We ran HSE06 on r2SCAN geometries on an O atom (neighbours Ga at 2.01 Å (which has 5 O), Zn at 2.07 Å (5 O), In at 2.16 Å (4 O), In at 2.35 Å (6 O); 2.1 Å from the defect) at an O vacancy (charge +1; the missing O was bonded to 2 In and 1 Ga; nearest metals In at 1.9 Å, In at 2.0 Å, Ga at 2.1 Å, Ga at 2.9 Å and In at 3.5 Å) in low-density non-crystalline InGaZnO4 (mass density 5.24 g/cm³) (remark: a learned potential made the glass; this form is never the stable one in HSE06) and found that its N_s↑ − N_s↓ in the atom's PAW sphere is 0.011 electrons and its spin-up minus spin-down p occupancy of the atom's PAW sphere is 0.084 electrons.

We ran LAK on r2SCAN geometries on an O atom (neighbours In at 2.07 Å (which has 3 O), In at 2.08 Å (6 O), In at 2.13 Å (6 O); 3.4 Å from the defect) at an O vacancy holding one H (charge 0; as H on metal; the missing O was bonded to 3 In and 1 Zn; nearest metals Zn at 1.9 Å, In at 2.2 Å, In at 2.8 Å, In at 3.4 Å and Zn at 3.8 Å) in amorphous In-Ga-Zn oxide (In:Ga:Zn = 1:1:2) (remark: a learned potential made the glass; this form is never the stable one in HSE06) and found that its N_s↑ − N_s↓ in the atom's PAW sphere is 0.007 electrons and its spin-up minus spin-down p occupancy of the atom's PAW sphere is 0.092 electrons.

When an O atom (neighbours Ga at 1.84 Å (which has 4 O), Zn at 1.93 Å (4 O), In at 2.10 Å (3 O); 3.16 Å from the defect) at an O vacancy holding two H (charge +1; as one H on metal and a hydroxyl; the missing O was bonded to 2 In and 1 Ga; nearest metals Ga at 1.9 Å, In at 2.4 Å, In at 2.5 Å, Zn at 3.2 Å and Zn at 3.7 Å) in amorphous InGaZnO_x (In/Ga/Zn molar ratio 5/1/6) is calculated with HSE06 on r2SCAN geometries (remark: a learned potential made the glass; this form is never the stable one in HSE06), the N_s↑ − N_s↓ in the atom's PAW sphere is 0.009 electrons and the spin-up minus spin-down p occupancy of the atom's PAW sphere is 0.048 electrons.

We ran LAK on r2SCAN geometries on a Ga atom (neighbours O at 1.79, 1.86, 1.88 and 1.88 Å; nearest metal Zn at 2.83 Å; 2.54 Å from the defect) at interstitial H (charge 0; as H on metal; nearest metals Ga at 1.8 Å, Ga at 2.5 Å, Zn at 2.7 Å, Zn at 3.1 Å and Zn at 3.3 Å) in amorphous InGaZnO_x (In/Ga/Zn molar ratio 1/3/6) (remark: a learned potential made the glass; this form is never the stable one in HSE06) and found that its N_s↑ − N_s↓ in the atom's PAW sphere is -0.002 electrons, its spin-up minus spin-down p occupancy of the atom's PAW sphere is -0.004 electrons and its n_d↑ − n_d↓ in the atom's PAW sphere is 0.001 electrons.

When an In atom (neighbours O at 2.14, 2.19, 2.19, 2.19, 2.21 and 2.22 Å; nearest metal Zn at 3.28 Å; 3.43 Å from the defect) at interstitial H (charge 0; as H on metal; nearest metals Zn at 1.8 Å, In at 2.0 Å, Zn at 3.1 Å, In at 3.1 Å and Zn at 3.1 Å) in amorphous In-Ga-Zn oxide (In:Ga:Zn = 4:2:3) is calculated with HSE06 on r2SCAN geometries (remark: a learned potential made the glass; the structure isn't a minimum in HSE06; this form is never the stable one in HSE06), the N_s↑ − N_s↓ in the atom's PAW sphere is -0.002 electrons, the spin-up minus spin-down p occupancy of the atom's PAW sphere is -0.002 electrons and the n_d↑ − n_d↓ in the atom's PAW sphere is 0.000 electrons.

When a Ga atom (neighbours O at 1.85, 1.87, 1.87 and 1.91 Å; H at 2.02 Å; nearest metal Ga at 3.07 Å; 2.02 Å from the defect) at interstitial H (charge 0; as H on metal; nearest metals Ga at 2.0 Å, Ga at 2.4 Å, Ga at 2.9 Å, Ga at 3.0 Å and Ga at 3.0 Å) in amorphous Ga-Zn oxide (Ga:Zn = 5:1) is calculated with DFT (r2SCAN) (remark: a learned potential made the glass; this form is never the stable one in HSE06), the N_s↑ − N_s↓ in the atom's PAW sphere is -0.003 electrons, the spin-up minus spin-down p occupancy of the atom's PAW sphere is 0.005 electrons and the n_d↑ − n_d↓ in the atom's PAW sphere is 0.017 electrons.